Simulation summary

Ti substituting for Ru at the Σ7 (321)[-111] symmetric tilt grain boundary in CsCl-type RuAl, 1.0 solute atoms per nm² by DFT (PBEsol) (remark: not checked against measurements) → segregation energy at the most favourable site relative to the corresponding bulk RuAl site, negative if bound -0.67 eV
hcp-Ru (21-31) twin boundary (solute: Si), replacing Ru, 3.21 solute atoms per nm² by DFT (r2SCAN) (remark: the solute changed the boundary's structure) → min. Si-Ru interatomic distance, d_min 2.30 angstrom, Bader partial charge on the Si solute 0.68 e, grain boundary expansion relative to the clean boundary, measured along the boundary normal -0.08 angstrom
surface-fluorinated monoclinic HfO2(-111) (F coverage: 18.3 atoms/nm²), ligand transfer F* + AlCl2(CH3) → Cl* + AlFCl(CH3), which hands Cl to a top Hf atom (originally bonded to 5 F and 3 O), in-plane supercell area: 1.31 nm2 by RPBE//r2SCAN+rVV10 (remark: r2SCAN+rVV10 missed its lab check on barriers; a higher saddle may lie on the way; a lower path may exist; a more strongly bound state lies off this path; other bonds change too; the barrier may be largely the molecule's release from another site; the starting site has a lower form; the surface is metastable, as it has a lower form) → overall activation barrier including product desorption (maximum energy increase from any state to a subsequent one) 1.97 eV
hexagonal germania, complex of a substitutional Hf impurity at the Ge site and a vacancy on the Ge sublattice, global-minimum configuration found for each charge state by DD-r2SCAN (remark: depends on the cell's size; not checked against measurements) → relaxation volume for q = -1, EF at the VBM 1.1 Å3, relaxation volume in charge state -1 with the Fermi level at the conduction band minimum -6.4 Å3